First-principles data

When a (100) slab of AgRb₂Se₄V (space group Fddd, No. 70) (5.9-Å-thick slab) is calculated with SevenNet-0 (machine-learned potential), the surface energy is 0.5 J/m². When a (100) slab of AgCu₃ (space group P4/nmm, No. 129) (8.2-Å-thick slab) is calculated with DFT-LDA (remark: doubtful: it includes the strain energy of another functional's geometry), the surface energy is 2.1 J/m². We ran r2SCAN meta-GGA on a (110) slab of Al₄CoRh₅ (space group P4/mmm, No. 123) (4.2-Å-thick slab) and found that its surface energy is 2.1 J/m². When the (101) surface of Ti3Ru2Pt (space group P4/mmm) (8.8 Å film) is calculated with MACE-MPA-0 (machine-learned potential), the surface energy is 2.3 J/m². We ran DFT (PBEsol) on a (11-20) slab of Bi₂Cs₂HgRb₂ (space group R-3m, No. 166) (15.9-Å-thick slab) and found that its surface energy is 0.2 J/m². We ran r²SCAN+D3(BJ) on a (100) slab of AsFrNa₂S₄ (space group I-42m, No. 121) (7.2-Å-thick slab) and found that its surface energy is 0.3 J/m². When a (100) slab of CdHg₄SSe₄ (space group I-4m2, No. 119) (8.6-Å-thick slab) is calculated with r²SCAN+SOC (remark: doubtful: it includes the strain energy of another functional's geometry), the surface energy is 0.2 J/m². We ran r2SCAN meta-GGA on a (110) slab of IrLa₂Pd (space group P4/mmm, No. 123) (10.1-Å-thick slab) and found that its surface energy is 0.8 J/m². When a (010) slab of AsGa₃In₂P₄ (space group Cm, No. 8) (4.0-Å-thick slab) is calculated with PET-OMat-S (machine-learned potential), the surface energy is 0.5 J/m². When a (11-20) slab of BaGa₅ (space group P6/mmm, No. 191) (9.1-Å-thick slab) is calculated with BEEF-vdW (remark: doubtful: it includes the strain energy of another functional's geometry), the surface energy is 0.5 J/m². In experiments on Al (Fm-3m), the mean surface energy is 0.98 J/m². When a (110) slab of Al (space group I4/mmm, No. 139) (4.0-Å-thick slab) is calculated with optB86b-vdW (remark: doubtful: it includes the strain energy of another functional's geometry), the surface energy is 1.2 J/m². We ran DFT (PBEsol) on a (010) slab of Al₅GaNi₆ (space group Cmmm, No. 65) (12.2-Å-thick slab) and found that its surface energy is 1.8 J/m². When a (010) slab of Ba₆F₂NO₃ (space group C2/m, No. 12) (17.6-Å-thick slab) is calculated with r2SCAN meta-GGA, the surface energy is 0.4 J/m². We ran LDA (VWN) on a (111) slab of Cu₃Zn (space group Pm-3m, No. 221) (4.2-Å-thick slab) (remark: doubtful: it includes the strain energy of another functional's geometry) and found that its surface energy is 1.6 J/m². We ran WC on a (100) slab of HfRu₂Si₂ (space group I4/mmm, No. 139) (4.0-Å-thick slab) (remark: doubtful: it includes the strain energy of another functional's geometry) and found that its surface energy is 2.5 J/m². When a (10-11) slab of AuNi₂Sn₄ (space group R-3m, No. 166) (3.6-Å-thick slab) is calculated with SG4 (remark: doubtful: it includes the strain energy of another functional's geometry), the surface energy is 0.9 J/m².